Calculated properties

PBEsol on r2SCAN+rVV10 geometries predicts that a free-standing (001) slab of tetragonal (P42/nmc) HfO2 with 4 cation layers (indices based on a 3.6 × 3.6 × 5.2 Å unit cell, bare surfaces) (remark: not checked against measurements; it may have no barrier to the lower form; only metastable) has a specific surface energy (mean of both faces) of 1.43 J/m^2, a total energy relative to the bulk m-phase (P21/c) of 701.4 meV per cation and an absolute vacuum-level difference between the two surfaces of 0.00 eV. transition-state theory on rev-vdW-DF2//r2SCAN+rVV10 gives the reaction O-H* + MoO2Cl2 → O-MoO2Cl* + HCl at a full inhibitor layer of (dimethylamino)trimethylsilane (bound by SiMe3(NMe2) + H* → SiC3H9* + C2H7N; 3.4 per nm²), less one molecule per cell, on OH- and H-passivated Si(100)-(2×1) with one of each on every dimer and the OH groups lined up on a single side of the row (cell footprint 1.18 nm², gas pressure set to 10 Pa) (remark: not checked against measurements; an unconfirmed saddle; with estimated vibrations) an E_a(from adsorbed state, 400 °C) in the Arrhenius rate law of 0.83 eV, a common logarithm of the forward reaction rate coefficient (per second, from the adsorbed state) at 400 °C of 7.0 and a decadic logarithm of the reaction probability per incident molecule at 400 °C of -6.3. transition-state theory on HSE06-D3(BJ)//r2SCAN+rVV10 gives the reaction O-H* + Ru(EtCp)(dmpd) → O-Ru(EtCp)* + Hdmpd (Ru(EtCp)(dmpd) = (2,4-dimethylpentadienyl)(ethylcyclopentadienyl)ruthenium) at a full inhibitor layer of trimethoxy(propyl)silane (bound by Si(nPr)(OMe)3 + H* → SiC5H13O2* + CH4O; 2.8 per nm²), less one molecule per cell, on a-SiO2 (4.1 OH/nm²) (cell footprint 1.45 nm², gas pressure set to 10 Pa) (remark: not checked against measurements; one patch of a glass that a learned potential made; the slab has a lower form; with estimated vibrations) a log₁₀ of the net reaction rate per surface site (s⁻¹) at 150 °C, side reactions ignored of -11.4, a log₁₀ of the net reaction rate per surface site (s⁻¹) at 250 °C, side reactions ignored of -8.2 and a log₁₀ of the net reaction rate per surface site (s⁻¹) at 350 °C, side reactions ignored of -6.1. HSE06 on r2SCAN geometries predicts that an O atom (bonded to 2 In and 1 Zn; 3.94 Å from the defect) at interstitial H (charge -1; as H on metal; nearest metals In at 1.8 Å, Zn at 2.1 Å, In at 2.8 Å, Ga at 3.1 Å and Zn at 3.3 Å) in amorphous InGaZnO4 (cooled at 270 K/ps) (remark: such values missed their lab check; a learned potential made the glass; usually not the lowest form at this charge; includes a lasting rearrangement of the glass) has a nuclear quadrupole coupling constant C_Q of ¹⁷O of 5.49 MHz. optB88-vdW//rev-vdW-DF2 gives H2 bound to the Si-terminated (210) face of HfSi (unit cell with b < c < a) (remark: the same calculation in rev-vdW-DF2 missed its lab check) an E_ads (negative if bound) of -0.37 eV. RPBE//rev-vdW-DF2 gives the reaction Ru(EtCp)* + H* → Ru* + EtCpH* on Ru(10-11) (EtCpH: 1-ethylcyclopentadiene) (remark: this method puts whole depositions too far uphill) a reaction energy E_rxn, non-interacting separate adsorbates of 1.21 eV. DFT-r2SCAN gives a Ga atom (neighbours O at 1.81, 1.82 and 1.82 Å; nearest metal Ga at 2.78 Å; 1.75 Å from the defect) at an O vacancy (charge +1; the missing O was bonded to 2 Ga and 1 Zn; nearest metals Ga at 1.7 Å, Ga at 1.8 Å, Zn at 2.6 Å, Zn at 3.2 Å and Ga at 3.3 Å) in amorphous In-Ga-Zn oxide (In:Ga:Zn = 1:3:6) (remark: a learned potential made the glass; this form is never the stable one in HSE06) a s-orbital spin population in the atom's PAW sphere of 0.037 electrons, a p-electron spin moment of the atom within its PAW sphere of 0.080 electrons and a spin-up minus spin-down d occupation in the atom's PAW sphere of 0.013 electrons.